{"formula": "α-cristobalite SiO2(101) with 4.9 Si-CH3 per nm²", "case": "F atom (in CHF2; bonded to C; one of 2 alike) of reacted CF2 (turned into CHF2 (with H from the slab, on C)), coverage 0.61 per nm²", "xc": "r2SCAN on r2SCAN+rVV10 geometries", "remark": "other products may be lower", "Bader charge of F (ground state) [e]": -0.67, "Bader charge of F (with the core hole, counting its charge) [e]": 0.07, "adsorbate's gain of Bader electrons with the core hole (which overstates the charge transfer)": 0.35, "range of the initial-state F 1s shifts over the like atoms (highest less lowest) [eV]": 0.09}
{"formula": "single manganese adatom at a close-packed step of Ag(100)", "xc": "transition-state theory on r2SCAN+rVV10", "remark": "this method missed its lab check on barriers", "rate per path of hopping along the step's foot (25 °C) [s⁻¹]": 7e+06, "rate per path of hopping along the step's foot (100 °C) [s⁻¹]": 9.7e+07, "rate per path of hopping along the step's foot (250 °C) [s⁻¹]": 1.9e+09, "rate per path of hopping along the step's foot (400 °C) [s⁻¹]": 1e+10}
{"formula": "Ni(CO)4* → Ni(CO)3* + CO* on the (110) face of NiAl, Al/Ni-terminated, with 5.3 CH3 nm⁻² preadsorbed", "case": "0.94 nm² cell", "xc": "RPBE//rev-vdW-DF2", "remark": "the clean surface was searched harder than the layer; the clean surface's value is doubtful", "energy of the transition state less that on the clean surface, both relative to the gas [eV]": 0.90}
{"formula": "antipolar o-Hf0.5Zr0.5O2 (Pbca) with 6.25% Sr cation substitution compensated by 3.12% vacancies on the O sublattice", "case": "clamped to the polar phase's (111) plane at -2% biaxial strain, in its own lowest orientation, one quasi-random Hf15Zr15Sr2O62 cell", "xc": "PBEsol", "remark": "not checked against measurements", "energy relative to the polar Pca21 film [meV per formula unit]": -26.2}
{"formula": "O vacancy in amorphous In–La–O with a cation ratio In:La of 5:1", "case": "mean over sites", "xc": "r2SCAN", "remark": "a learned potential made the glass; not checked against measurements", "lowest single-hop barrier (charge +2, the vacancy moves) [eV]": 0.40}
{"formula": "(0001)-oriented wurtzite-phase ZnO, surface-hydroxylated to 5.6 bridging OH groups/nm²", "case": "O atom (in C2H7InNO; bonded to H and In) of the adsorbed product of the step O-In(NMe2)2* + H2O → O-In(NMe2)(OH)* + HNMe2 (earlier: In(NMe2)3 monomer binds at O-H and loses NMe2 as HNMe2), coverage 0.92 per nm²", "xc": "r2SCAN ΔSCF on r2SCAN+rVV10 geometries", "remark": "its lab check passed, but had no case like this; the slab has an unscreened polarization field; the slab's own field lowers the top's lines by roughly 0.2 eV against the substrate's; the product may have lower forms", "core-level O 1s binding energy (from the vacuum level of the adsorbate-free surface, calibrated to one measured line) [eV]": 534.10, "core-level O 1s binding-energy shift (relative to the substrate's own line) [eV]": 0.83, "initial-state part of the O 1s shift (relative to the substrate's own line) [eV]": -0.59}
{"formula": "Ge-Si bond breaking by HF2⁻(aq) in SiGe modeled as a GeH2(SiH3)-SiH3 cluster", "case": "no further explicit waters, etchant at 1 mol/L, direct path with no adduct", "xc": "PBE0-D3(BJ)/SMD//B3LYP-D4", "remark": "this method missed its lab check; the change with temperature is unreliable; with so few waters the barrier may be far off; ωB97M-V's barriers for Ge and SiGe are far above those from measured etch rates", "log10 of the Eyring rate per bond in s⁻¹ (80 °C, 1 mol/L of etchant)": -9.6}
{"formula": "aqueous reaction SiF3-N(SiH3)2 + F⁻ (Si–N cleavage, SiN_x cluster model)", "case": "1 further explicit water, etchant at 1 mol/L, associative path", "xc": "r2SCAN-D4/SMD//B3LYP-D4", "remark": "this method missed its lab check; in ωB97M-V/SMD it lies below a neighboring minimum, so is no barrier from that side; with so few waters the separated reactants lie too high, so the etchant seems too reactive", "Gibbs energy of the first transition state relative to the separated reactants (Si-F forms, 25 °C) [kJ/mol]": 25.7}
{"formula": "reaction Ru(C2H5)Cp(CO)2* → RuCp(CO)2* + C2H5* on Ru(10-15) precovered with 8.9 CO per nm²", "case": "1.69 nm² cell", "xc": "r2SCAN+rVV10//rev-vdW-DF2", "remark": "the same calculation in rev-vdW-DF2 missed its lab check on clean surfaces' barriers; the barrier may be far too high, as the path may not begin at the reactant's lowest pose; any barrier to entering the layer is left out", "energy of the transition state relative to the gas-phase reactant [eV]": -2.00}
{"formula": "bare Co(0001)", "case": "surface Co atom (bonded to 9 Co, and to W of the adsorbate; 0.1 Å below the adsorbate-free surface's top heavy atom) beside intact adsorbed WCl5, coverage 1.19 per nm²", "xc": "r2SCAN ΔSCF on r2SCAN+rVV10 geometries", "remark": "its lab check passed, but had no case like this; its calibration, in a metal, may not carry over; about the mean of a spin-split line", "core-level Co 2p3/2 binding energy (from the Fermi level, calibrated to one measured line) [eV]": 778.44}
{"formula": "product complex (PC) for the ligand exchange MoCl5(g) + Al(C2H5)3(g) → Mo(C2H5)Cl4(g) + Al(C2H5)2Cl(g)", "case": "doublet", "xc": "r2SCAN-D4//ωB97X-D3(BJ)", "remark": "not checked against measurements", "enthalpy at 298 K relative to the separated reactants [kJ/mol]": -177.7}
{"formula": "AbA AbA-stacked WSSe bilayer with the lower layer ordered S-W-Se and the upper layer Se-W-S, from the bottom", "case": "under a vertical pressure of 2 GPa, sites lettered from the bottom, anions in capitals", "xc": "r2SCAN+rVV10", "remark": "not checked against measurements", "energy (enthalpy) relative to AbA BcB stacking [meV per unit cell]": 122.28, "interlayer spacing between the facing atomic planes [Å]": 3.626}